compound; symmetry; system; theory; calculated band gap [eV]
LaSeCl; F-43m, no. 216; -; GW (G0W0@PBE); 4.26
CdHgS2; Cm; on the lattice of MgHgS2; DFT (PBEsol); 0.25
Pb3CaTe4; Cmmm; -; hybrid DFT (HSE06); 1.28
Sn6SiS4O4; F-43m, no. 216; -; hybrid DFT (HSE06); 0.61
Sn2PtS4Se2; C2/m, no. 12; (100) biaxial strain, ε = +1%; GW (G0W0@HSE06); 1.48
LiBaAs; P-6m2, no. 187; -; DFT (PBEsol); 0.53
KTe; Pbam, no. 55; (001) biaxial strain, ε = -1.6%; DD-PBE0; 1.69
Li3Lu2ScPt3Sn3; Imm2, no. 44; -; DFT (PBEsol); 0.80
ordered CuIn0.5Al0.5Se2; I-4, no. 82; -; DFT (LDA); 0.31
HfTiRuPtSb2; Cc, no. 9; +2.4% [010] uniaxial strain; optB88-vdW; 0.92
Zr4GaSi; I422, no. 97; -; optB86b-vdW; 0.00
SrIrFeGe2; F222; -; DFT (LDA); 0.00